Calculated properties

crystal & symmetry & system & theory & volume per atom [Å³/atom] \\
\hline
AuTa$_{4}$ & Fmmm & - & GGA-PBEsol & 17.5 \\
titanium aluminum carbide 312 (Ti$_{3}$AlC$_{2}$) & P6$_{3}$/mmc & - & r²SCAN+D3(BJ) & 12.5 \\
Cu$_{6}$Ca$_{2}$P$_{5}$ & I4/mmm & -1.6% biaxial strain in the (001) plane & GGA-PBEsol & 14.4 \\
CoZrHfSi$_{2}$ & I-4m2 & - & MACE-MPA-0 (machine-learned potential) & 16.3 \\
Al$_{3}$Co$_{3}$NbTa & P4mm & +1% biaxial strain in the (001) plane & MS-B86bl & 13.9 \\
Ru$_{6}$W$_{2}$SiGe$_{3}$ & I4mm & - & MACE-MPA-0 (machine-learned potential) & 13.9 \\
Co3Ni & I4/mmm & +2% uniaxial strain along [110] & GGA-PBEsol & 10.6 \\
FeZr$_{2}$Si$_{3}$ & P6$_{3}$/mmc & - & HISS & 14.3 \\
Cu6AuSn & P-6m2 & - & r²SCAN & 13.5 \\
Sn$_{2}$Si$_{4}$C$_{3}$Ge$_{3}$ & Pmm2 & -2% biaxial strain in the (010) plane & MACE-MPA-0 (machine-learned potential) & 17.3 \\
BeRbP & P6$_{3}$/mmc & - & PET-OMAD-S (machine-learned potential) & 21.7 \\
Ge$_{2}$C$_{3}$ & Imm2 & - & rev-vdW-DF2 & 11.2 \\
GeTiO$_{3}$ & P4mm & at 8 GPa & OFR2 & 11.3 \\
CuPtO$_{2}$ & R-3m & - & GGA-PBEsol & 10.9 \\
P2-sodium cobalt oxide & P6$_{3}$/mmc & - & GGA-PBEsol & 9.3 \\
Ag3InP2O8 & C2/m & - & GGA-PBEsol & 12.7 \\